Calculated properties

Formula & Symmetry & Case & Method & Remark & Result \\
\hline
Ga$_2$O$_3$ with an amorphous structure & - & Ga atom (with a share of the trapped electrons; neighbours O at 1.90, 1.92 and 1.93 Å; nearest metal Ga at 2.42 Å; 1.56 Å from the defect) at an O vacancy with one H 2.1 Å away (charge -1; as H on metal; the missing O was bonded to 3 Ga; the metals nearest to the vacant site are Ga at 1.4 Å, Ga at 1.6 Å, Ga at 2.2 Å, Ga at 3.2 Å and Ga at 3.6 Å) & r2SCAN ΔSCF & not checked against measurements; a learned potential made the glass; metals trap two of the electrons; without the cell's charged background, about 0.2 eV higher per unit of positive charge & ΔE$_B$(Ga 2p) with respect to the pristine-film Ga average -0.49 eV \\
amorphous In-Ga-Zn oxide (In:Ga:Zn = 2:3:1) & - & Ga atom (bonded to 4 O at 1.84 to 1.90 Å), defect-free, quenched sample 4 & HSE06 on r2SCAN geometries & such values missed their lab check; a learned potential made the glass & ⁷¹Ga NMR quadrupolar coupling parameter C_Q 12.6 MHz \\
CuCl (110) surface & - & ligand transfer Cl* + HCOOH → HCOO* + HCl, which hands HCOO to a top Cu atom (originally bonded to 3 Cl), cell area 1.60 nm² & RPBE//r2SCAN+rVV10 & not checked against measurements; the whole slab distorted, so it may not be the real surface & adsorption energy before reaction (negative if bound) 0.02 eV; ΔE$_{rxn}$ (separated reactants → separated products) 0.73 eV; energy of reaction from the isolated reactants to the adsorbed products, without desorption 0.88 eV; desorption energy of the gaseous reaction product -0.15 eV \\
Ge & Fd-3m & ordered alloy with Zn on 1 of 16 Ge sites, neutral Ge$_{15}$Zn supercell, space group F-43m, (111)[11-2] shear, all other stress components relaxed & r2SCAN & - & strain perpendicular to the slip plane at a shear strain of 21% -0.3 %; strain perpendicular to the slip plane at a shear strain of 24.5% -0.4 %; strain perpendicular to the slip plane at a shear strain of 28% -0.5 %; strain perpendicular to the slip plane at a shear strain of 31.5% -0.5 %; strain perpendicular to the slip plane at a shear strain of 35% -0.6 %; strain perpendicular to the slip plane at a shear strain of 38.5% -1.0 % \\
interstitial O at the interfaces of SiO$_2$ with both polar surfaces of 4H-SiC & - & 0.4 Å into the amorphous SiO2 from interface 2, the C face, (000-1), of 4H-SiC against SiO2, bonded to 1 C + 1 Si at charge +1, bonded to 3 Si at charge -2, Fermi level at the VBM of 4H-SiC, against O2 molecules & HISS & one site in one model; not checked against measurements & E$_f$ (q = +1) -0.37 eV; E$_f$ (q = 0) -1.39 eV; E$_f$ (q = -1) 2.74 eV; E$_f$ (q = -2) 5.99 eV \\
alpha-Al$_2$O$_3$ & - & Ta$_{Al}$ center, charge -1, spin 3/2, about C3 symmetry, nucleus: Al with 6 O at 1.87 to 1.99 Å, 2.69 Å from the atom with the most spin & PBEsol on HSE06 geometries & the isotropic part lacks core polarization & ²⁷Al isotropic hyperfine coupling constant 0.17 MHz; axial part b of the aluminum-27 hyperfine interaction (A∥ = A$_{iso}$ + 2b) 1.19 MHz \\
gaseous LaEtCl2 & - & name: dichloro(ethyl)lanthanum & G0W0@ωB97X-D3(BJ)//ωB97X-D3(BJ) & not checked against measurements & vertical ionization energy from occupied level 1 (counted from the HOMO, degenerate levels as one) 8.7 eV; vertical ionization energy from occupied level 2 (counted from the HOMO, degenerate levels as one) 11.0 eV; vertical ionization energy from occupied level 3 (counted from the HOMO, degenerate levels as one) 11.3 eV; vertical ionization energy from occupied level 4 (counted from the HOMO, degenerate levels as one) 11.8 eV; vertical ionization energy from occupied level 5 (counted from the HOMO, degenerate levels as one) 13.0 eV; vertical ionization energy from occupied level 6 (counted from the HOMO, degenerate levels as one) 13.7 eV \\
WSi$_2$ & I4/mmm & Zr$_{Si}$ center, chemical potentials bounded by the elemental phases or spontaneous vacancy formation, competing compounds not considered & r2SCAN & not checked against measurements; may not be converged with the cell's size & Zr impurity formation energy in the W-rich limit, referenced to bulk Zr 1.89 eV; Zr impurity formation energy in the Si-rich limit, referenced to bulk Zr 2.36 eV \\
gaseous SiH2(OH)2 & - & name: dihydroxysilane & binary-encounter-Bethe (BEB) theory on G0W0 levels//ωB97X-D3(BJ) & this method missed its lab check & maximum total ionisation cross section by electron impact 7.46 Å² \\
a single Bi adatom on Pt(111) & - & - & r2SCAN+rVV10 & this method missed its lab check on barriers; the program warned about an electronic state & hopping barrier along the easiest diffusion direction 0.235 eV \\
GaN(10-10), clean surface & - & band of the symmetric N-C stretch of CH3 bonded to N (mixed with the rock of CH3 bonded to N; one mode per cell) at the reacting site after the step SiMe3(NMe2) → SiMe3* + NMe2*, simulation cell of 1.0 nm² & rev-vdW-DF2 & the product may have lower forms & average bond length for the stretching mode 1.451 Å \\
layered hexagonal phase of GaN containing zinc at 25% and tin at 25% of the cation sites, constrained to stay flat & - & fully relaxed, single Ga$_{24}$Zn$_{12}$Sn$_{12}$N$_{48}$ SQS & PBEsol & not checked against measurements & energy difference from the wurtzite phase, E − E$_{wurtzite}$ 334.8 meV per formula unit \\
polar Pca2₁ HfO$_2$ with cation-site La and anion-site H fractions of 3.12% and 1.56% respectively & - & fully relaxed, single Hf$_{31}$LaO$_{63}$H SQS & r2SCAN+rVV10 & not checked against measurements & cell length a 5.243 Å; b-axis lattice constant 5.035 Å; c 5.062 Å \\
added Na atom in a-Ru$_{80}$P$_{20}$ & - & largest-void insertion with ionic relaxation, mean of the per-site values & RPBE on r2SCAN geometries & the same calculation in r2SCAN missed its lab check; a learned potential made the glass; other atoms move most in some hops; single hops understate the barrier to diffusion & minimum single-hop barrier 1.90 eV \\
elementary step SiH$_4$(ads) + F(ads) → SiH$_3$(ads) + HF(ads) on Si-terminated NbSi$_2$(10-12) at a precoverage of 16.3 F nm⁻² & - & A = 1.53 nm² & rev-vdW-DF2 & not checked against measurements; the surface itself rearranges; it may split as it lands; the layer rearranges into a higher form than its reference, and a lower one may exist; the layer has a lower arrangement that the search missed; may include a further rebuilding of the surface & reaction energy for separately adsorbed reactants and products 1.35 eV \\
antiferrodistortive SrTiO$_3$ & - & Tc$_{Ti}$ center, charge -1, spin 1, about C2h symmetry, nucleus: O with 1 Ti at 1.87 Å, 1 Tc at 2.01 Å and 2 Sr at 2.70 to 2.71 Å, 2.01 Å from the atom with the most spin, mean of 2 alike & DD-PBE0 on HSE06 geometries & some of the distortion may be the host's own & Fermi contact hyperfine coupling a$_{iso}$ of ¹⁷O 0.20 MHz; ¹⁷O dipolar hyperfine coupling T (A∥ = a$_{iso}$ + 2T) 2.30 MHz; eQV_zz/h at the ¹⁷O nucleus -2.00 MHz; Voronoi spin population of the atom 0.058 electrons \\